## M-phase (P21/c) HfO₂ (110) film with 8 layers of metal ions and vacuum on both sides, 1×2 cell, bare
one-shot HSE06 on r²SCAN+rVV10 orbitals and geometries results
remark: this method missed its lab check; the k-mesh can miss a band edge
depth of the bulk valence band maximum below the average of the two surface vacuum levels: 6.93 eV

## t-Hf₀.₅Zr₀.₅O₂ (001) slab in vacuum (P42/nmc, 6 cation layers), indexed on a 3.6 × 3.6 × 5.2 Å cell, Hf and Zr in alternate planes, with 1 × (O replaced by NH) on each face per 26 Å² cell
r²SCAN+rVV10 results
remark: the same calculation in HSE06 missed its lab check; sensitive to the arrangement of H; the k-mesh can miss a band edge
depth of the bulk valence band maximum below the average of the two surface vacuum levels: 7.22 eV

## polar o-phase (Pca21) ZrO₂ (011) film with 8 layers of metal ions and vacuum on both sides, polar axis c, with 3 × (O added as a peroxide) on each face per 38 Å² cell
one-shot HSE06 on r²SCAN+rVV10 orbitals and geometries results
remark: not checked against measurements; the k-mesh can miss a band edge
ionisation energy of the positively polarised face: 7.78 eV
ionisation energy I of the surface with negative bound charge: 8.60 eV
EA of the positively polarized surface: 3.48 eV
electron affinity (EA) on the face with negative polarisation charge: 4.30 eV
theoretical E_gap (counting any surface states): 4.30 eV